Calculated properties

At the ωB97X-D3(BJ) level, gaseous Rh(PF3)2⁻ (singlet, anion of: bis(trifluorophosphine)rhodium) shows a q_Hirshfeld(Rh) of -0.20 e and a Hirshfeld charge on each trifluorophosphine ligand of -0.40 e.
At the r²SCAN+rVV10//rev-vdW-DF2 level, the reaction SiF2* → SiF* + F* on Co/Si-terminated CoSi(100) (remark: not checked against measurements; the slab's lower magnetic state isn't used) shows a ΔE_rxn (species adsorbed separately) of 0.45 eV.
At the HSE06 level, antimony substituting for nitrogen in wurtzite gallium nitride (space group P6_3mc, no. 186) (lowest-energy configuration for each charge state) (remark: not checked against measurements) shows a charge-state +1 relaxation volume, Fermi level pinned to the valence band edge of 23.5 Å³, a relaxation volume for q = +1, E_F at the CBM of 29.6 Å³, a dE_f/dε_∥ ((001) biaxial strain, tension positive, charge state +1, E_F = E_VBM) of -419 meV/%, a rate of change of the formation energy with uniaxial-stress tensile strain along [100], q = +1, Fermi energy at the valence band edge, lowest value over orientations of -183 meV/% and a formation energy change per unit tensile strain under [100] uniaxial stress, highest value over orientations, q = +1, E_F at the valence band maximum of -122 meV/%.
At the LAK on r²SCAN geometries level, a Ga atom (neighbours O at 1.81, 1.83 and 1.86 Å; nearest metal Zn at 2.82 Å; 1.77 Å from the defect) with the most spin in its sphere at an O vacancy (charge +1; the missing O was bonded to 2 Ga and 1 Zn; nearest metals Ga at 1.8 Å, Ga at 1.8 Å, Zn at 2.1 Å, Ga at 2.9 Å and Zn at 3.5 Å) in amorphous In-Ga-Zn oxide (In:Ga:Zn = 1:3:2) (remark: not checked against measurements; a learned potential made the glass; the isotropic part lacks core polarization; this form is never the stable one in HSE06) shows a ⁶⁹Ga Fermi-contact hyperfine constant of 961 MHz, a smallest-magnitude principal value of the ⁶⁹Ga hyperfine tensor of 902 MHz, a ⁶⁹Ga hyperfine principal value (intermediate in magnitude) of 908 MHz and a gallium-69 principal hyperfine parameter A of largest magnitude of 1073 MHz.
At the r²SCAN+rVV10 level, substitutional O on the Se site in freestanding 1T-PtSe2 monolayer shows a preferred charge state when the Fermi level lies at the middle of the band gap of 0.00 e.
According to r²SCAN+rVV10, B3-type AlN with cation-site occupancies of 4.17% Mg and 4.17% Zr (fully relaxed Al44Mg2Zr2N48 supercell, one special quasi-random structure) has an ECN of N of 3.9 and an average first-shell bond length of N of 1.903 Å.
According to r2SCAN, the N_O defect in amorphous In2O3 (O site, first-shell In at 2.17, 2.18, 2.29 and 2.37 Å in the undefected cell) (remark: a learned potential made the glass; not checked against measurements, and a related check on crystals missed; the RPA puts such levels lower in energy; one site in one model; in a larger cell the conduction band may take its electrons) has an E_c − ε(+/-) of -0.29 eV.
At the r2SCAN level, wurtzite-type AlN with zinc substituted on 25% and hafnium on 25% of the cation sites (fully relaxed Al24Zn12Hf12N48 supercell, one special quasi-random structure) (remark: the same calculation in r2SCAN+rVV10 missed its lab check) shows an ε_∞ perpendicular to c of 5.43 and an ε∞ (E ∥ c) of 5.67.
At the r2SCAN level, iron diffusing interstitially in α-quartz silica (path: the lowest for long-range travel along one line, charge +1) (remark: the supercell may bias an open shell's anisotropy; not checked against measurements) shows a dE_m/dε for in-plane biaxial strain, (001) plane (ε > 0 in tension) of 13 meV/%, a min. dE_m/dε over orientations (uniaxial stress ∥ [100], tensile ε > 0) of -12 meV/% and an upper limit over orientations of the slope of hopping barrier versus tensile strain, uniaxial loading along [100] of 35 meV/%.
At the r²SCAN+rVV10 level, an m-HfO2 (110) slab in vacuum (P21/c, 8 cation layers) (unpassivated) (remark: not checked against measurements; the k-mesh can miss a band edge) shows an IP (average of both sides) of 6.09 eV, an electron affinity referenced to the mean vacuum level of the two surfaces of 1.78 eV and a calculated band gap E_g (counting any surface states) of 4.3 eV.
According to r²SCAN+rVV10, anatase TiO2 with 1 In for Ti and 1 Ta for Ti in 8 formula units (lowest arrangement found, stress-free, space group P-42m) (remark: not checked against measurements; its symmetry isn't settled) has an average bond length d_av of Ti of 1.955 Å, a minimum first-shell bond length R_min of Ti of 1.921 Å, an ECoN(Ti) of 6, a max. Ti displacement from ideal site of 0.12 Å, an average bond length d_av of In of 2.097 Å and a minimum first-shell bond length R_min of In of 2.060 Å.
At the r²SCAN ΔSCF level, nitrogen substituting for oxygen in beta-gallium oxide (space group C2/m, no. 12) (charge +1, on the O site with 3 Ga at 1.84 to 1.94 Å, atom: O with 1 N at 1.56 Å and 3 Ga at 2.02 to 2.23 Å, 1.6 Å from the defect) (remark: such values missed their lab check) shows an O 1s core-level shift relative to the same site in the perfect crystal of 2.58 eV, an O 1s BE shift referenced to the mean over O sites in the pristine host of 2.70 eV, an initial-state O 1s binding-energy shift with respect to the corresponding site in the pristine crystal of 3.11 eV and a screening contribution to the O 1s binding-energy shift with respect to the corresponding site in the pristine crystal of -0.53 eV.
At the RPBE on rescaled r²SCAN geometries level, a freestanding 3.02 nm thick membrane with (0001) surface orientation, made of MoP (molybdenum phosphide) (space group P-6m2, no. 187) (19-layer slab, Mo-terminated on both sides) (remark: not checked against measurements) shows a formation energy per atom relative to the bulk compound at 0 K (chemical potential of excess atoms taken from molybdenum metal) of 0.176 eV atom⁻¹ and a surface energy per nominal area at 0 K (excess atoms referenced to Mo metal) of 2.92 J/m^2.
At the PBEsol on r²SCAN+rVV10 geometries level, a wurtzite-phase Al0.67Sc0.33N(0001) layer between two aluminum (111) contacts held at the same potential (8 cation planes thick, ordered alloy with zigzag chains of the rarer cation, fcc Al strained to fit the film, abrupt single-domain model, with 1/3 F added for each outermost cation at its top interface, polarized away from the top interface) (remark: not checked against measurements; an electrode reconstructed) shows an E_⊥ in the film (normal to the film plane, negative if opposing P) of -3.7 MV/cm.
At the r²SCAN with semicore states level, a Zn atom (bonded to 4 O at 1.96 to 2.12 Å) in a-InGaZnO4 (low density, 5.24 g/cc) (pristine structure from quench run 6) (remark: such values missed their lab check; a learned potential made the glass) shows a zinc-67 quadrupolar coupling C_Q of 10.2 MHz.
At the PBE0-D3(BJ) level, the gas-phase reaction Cu(nacnac)(PH3) → Cu(nacnac) + PH3 (nacnac: N,N'-dimethyl-2,4-pentanediiminato) (remark: this method missed its lab check) shows a DH_298 (bond dissociation enthalpy) of 111.5 kJ/mol and an entropy of reaction, ΔS_rxn (T = 298 K, P = 1 bar) of 128 J/(mol K).
According to PBE0-D3(BJ)//ωB97X-D3(BJ), the appearance of O⁺ from gaseous CrOCl4 under electron impact (co-products: CrCl4 + 2 e⁻) (remark: not checked against measurements) has a 0 K thermochemical threshold energy of 15.77 eV.
At the DD-PBE0 level, Cl_O in amorphous In-Zn oxide (In:Zn = 1:3) (on a fourfold-coordinated O site with Zn (1.98, 2.03, 2.04 Å) and In (2.06 Å) neighbors in the pristine host) (remark: a learned potential made the glass; not checked against measurements; one site in one model) shows a ΔE for filling V_O with ½Cl2 (q = 0 → +1, E_F = E_CBM, negative if favorable) of -1.13 eV and a ΔE for filling V_O with ½Cl2 (q = +2 → +1, E_F = E_CBM, negative if favorable) of -1.09 eV.
According to PBEsol, Hf0.5Zr0.5O2 (polar orthorhombic Pca2₁) doped with Be on 6.25% of the cation sublattice and charge-balanced by vacancies on 3.12% of O sites (0 GPa, Hf15Zr15Be2O62 quasirandom supercell, single configuration, single domain, 1-axis on the long axis, 3-axis on the polarization vector as defined from cubic fluorite) (remark: not checked against measurements) has a stiffness coefficient C44 of 69 GPa, a stiffness coefficient C55 of 64 GPa and a stiffness coefficient C66 of 89 GPa.
According to r2SCAN, the 98 O atoms in amorphous phase of In-Ga-Zn-O with 2:2:1 cation stoichiometry (pristine structure from quench run 1) (remark: such values missed their lab check; a learned potential made the glass) has an average absolute nuclear quadrupole coupling constant C_Q of ¹⁷O across all sites of 4.09 MHz, a magnitude of the ¹⁷O quadrupole coupling constant C_Q averaged over the 60 atoms with 3 metal nearest neighbors of 5.00 MHz and a magnitude of the ¹⁷O quadrupole coupling constant C_Q averaged over the 38 atoms with 4 metal nearest neighbors of 2.66 MHz.
According to ωB97X-D3(BJ), gaseous ZnMe(iBu) (name: isobutyl(methyl)zinc) has a q_Hirshfeld(Zn) of 0.47 e, a total Hirshfeld charge of the methyl group of -0.24 e and a Hirshfeld charge on the isobutyl ligand of -0.22 e.
At the r²SCAN-D4/SMD//B3LYP-D4 level, the aqueous-phase reaction of HF, aided by H3O⁺, with the silicon nitride model compound SiF3-NHSi(OH)3 to break the Si–N bond (microsolvated by 3 additional H2O, c(preassociated etchant) = 1 mol/L, associative path) (remark: this method missed its lab check; the change with temperature is unreliable; ωB97M-V's Si-N barriers are far below those from measured etch rates) shows a log10 k (Eyring, per bond, k in s⁻¹, 80 °C, 1 M preassociated etchant) of 6.2.
At the CCSD(T)//PBE0-D3(BJ) level, the gas-phase reaction InH2Me → InH + CH4 (remark: not checked against measurements) shows a reaction enthalpy at 298 K of -33.8 kJ/mol.
According to r2SCAN, an O atom (bonded to 1 Ga and 3 Zn; 3.22 Å from the defect) at an O vacancy (charge 0; the missing O was bonded to 1 In, 1 Ga and 1 Zn; nearest metals Ga at 1.5 Å, Zn at 1.6 Å, In at 2.1 Å, In at 3.2 Å and In at 3.4 Å) in amorphous phase of In-Ga-Zn-O with 4:2:3 cation stoichiometry (remark: such values missed their lab check; a learned potential made the glass; the sign means little, as η is near 1) has a ¹⁷O quadrupole coupling C_Q (eQV_zz/h) of 3.18 MHz and a η (EFG) of 0.99.